| Crystal | Space group | System | Method | Result |
|---|---|---|---|---|
| Ga1 In2 O6 Sc1 | #146 | - | DFT (LDA) | hole mass (harmonic mean over directions) 1.931 m_e |
| hcp Ir | P63/mmc | - | GFN1-xTB (tight binding) | lowest optical phonon at the zone centre (negative if imaginary) 64.97 cm⁻¹ |
| C1 Nb1 Ta1 | #156 | - | PET-MAD-S 1.6 (machine-learned potential) | volume 14 Å³/atom |
| LaZn2 | P6/mmm | +2.25% shear strain between [1-100] and [0001] | PBE+D3(BJ) | density of states within about 0.2 eV of the Fermi level 0.827 states/eV per atom; mean Fermi velocity 4.004 10⁵ m/s |
| ZrSnS4 | - | sheet | DFT (PBE) | electron affinity 6.3 eV |
| Co2 Ge1 V1 | #225 | - | DFT (PBEsol) | volume 12 Å³/atom |
| Bi1 In1 Se2 Te1 | #160 | - | SevenNet-l3i5+D3(BJ) (machine-learned potential) | bulk modulus 45 GPa |
| P2 Pb1 Si1 | #160 | - | r²SCAN+rVV10 | theoretical smallest direct gap 1.310 eV |